Calculated properties

compound  space group  functional  calculated absorption onset relative to the band gap [eV]  absorption threshold for vertical transitions at α = 10 μm⁻¹ [eV]  optical absorption coefficient for vertical transitions at a wavelength of 589 nm [per μm]  ideal PCE at 0.5 μm absorber thickness (direct transitions only) [%]
C9H3F5O2  P-1  r²SCAN+rVV10 shifted to the HSE06 gap  0.05  3.65  0.00  0.7